formula & symmetry & system & functional & result \\
\hline
NiSi2 & Fm-3m & (311) surface, 9.8 Å film & r2SCAN+rVV10 & DOS near E_F (about ±0.2 eV) 0.257 states/eV per atom \\
LaPt3Cu2 & P6/mmm & - & PBEsol & DOS near E_F (about ±0.4 eV) 0.515 states/eV per atom \\